Computed values

| Compound | Symmetry | Theory | Result | experiment |
|---|---|---|---|---|
| IrSn2O6 | P21/c, #14 | r2SCAN+rVV10 | theoretical density 8.44 g/cm3; ΔE vs. competing phases 22 meV/atom; cohesive energy Ec 5.12 eV per atom; density of states at the Fermi level 0.19 per eV per atom | - |
| S6O18 | R-3, #148 | r2SCAN+D4 | theoretical density 2.30 g/cm3; ΔE vs. competing phases 23 meV/atom | S6O18 (gamma, Pna21): density 2290 kg/m³, or 2.29 g/cm³ (263 K) |
| SnGeO | Ama2 | r2SCAN+rVV10 | theoretical density 6.10 g/cm3; ΔE vs. competing phases 237 meV/atom; cohesive energy Ec 4.20 eV per atom; density of states at the Fermi level 0.03 per eV per atom | - |
| BiNi3N | P3, #143 | r2SCAN+rVV10 | theoretical density 9.14 g/cm3; ΔE vs. competing phases 138 meV/atom; cohesive energy Ec 4.29 eV per atom; density of states at the Fermi level 0.59 per eV per atom | - |